Experiment gives unstrained HgTe (F-43m) a thermal conductivity of 0.02 W/(cm K). r²SCAN predicts that zinc blende mercury(II) telluride (+1.2% biaxial strain in the (001) plane) has a lowest Γ-point phonon frequency excluding acoustic modes (imaginary reported as negative) of 97.58 cm-1, a Tr(κ_L)/3 at 300 K of 1.514 W/m-K, a lattice thermal conductivity κ_⊥ (normal to c) at 300 K of 1.508 W/m-K, a c-axis phonon thermal conductivity κ_ph at T = 300 K of 1.526 W/m-K and an average lattice thermal conductivity of the isotopically pure crystal at 300 K of 1.518 W/m-K.
GGA-PBEsol gives Mg3Zn5S5Se3 (No. 156) a lowest Γ-point phonon frequency excluding acoustic modes (imaginary reported as negative) of 27.39 cm-1, an average electronic part of the relative permittivity of 5.735, a static refractive index n(0) averaged over directions of 2.395 and a Δn (n_e − n_o) of -0.069.